First-principles data

Compound, Space group, Case, Method, Result
CaTiSb2, "R-3m, rhombohedral", -, SCAN, DOS within ~0.4 eV of E_F 0.409 states/eV per atom
CuNiZn2Ge, "P2/c, monoclinic", "superlattice, 2/2 stacking", PBEsol, DOS within ~0.4 eV of E_F 0.268 states/eV per atom; arithmetic mean of the Voigt and Reuss shear moduli 60.31 GPa; E_VRH 155.9 GPa; polycrystalline Poisson's ratio ν (Hill average) 0.293; longitudinal sound velocity v_l (polycrystalline) 5.119 km/s; transverse elastic wave velocity in the polycrystal 2.771 km/s
MnFe3Co3Pt, "Pmm2, orthorhombic", "superlattice, 1/1 stacking", PBEsol, DOS within ~0.4 eV of E_F 1.000 states/eV per atom; spin polarization around the Fermi energy -18.36 %; largest on-site spin moment 2.765 Bohr magnetons
Co2HfSiGe, "I4mm, tetragonal", "superlattice, 3/3 stacking", BEEF-vdW, DOS within ~0.4 eV of E_F 0.641 states/eV per atom
VGeO2, "R-3m, rhombohedral", -, PBEsol, DOS within ~0.4 eV of E_F 0.623 states/eV per atom; largest on-site spin moment 0.000 Bohr magnetons
Cr4BC, P4/mbm, 2 + 2 superlattice, HSE06, DOS within ~0.4 eV of E_F 0.511 states/eV per atom
Ba2AgIrS4, "Amm2, orthorhombic", "superlattice, 2/2 stacking", r²SCAN, DOS within ~0.4 eV of E_F 0.406 states/eV per atom
Pt5Pb, "Cmmm, orthorhombic", -, PBEsol, DOS within ~0.4 eV of E_F 0.862 states/eV per atom
Ti2Ni3, "I4/mmm, tetragonal", -, HSEsol, DOS within ~0.4 eV of E_F 0.453 states/eV per atom
Zn2VS4, "I-4, tetragonal", -, optB88-vdW, DOS within ~0.4 eV of E_F 0.311 states/eV per atom; spin polarization around the Fermi energy 95.96 %; largest on-site spin moment 1.076 Bohr magnetons
Ta2Ti2WRu3, "P4mm, tetragonal", "superlattice, 2/2 stacking", BLYP+SOC, DOS within ~0.4 eV of E_F 0.640 states/eV per atom
Zr6CN, "P312, trigonal", -, r²SCAN, DOS within ~0.4 eV of E_F 0.742 states/eV per atom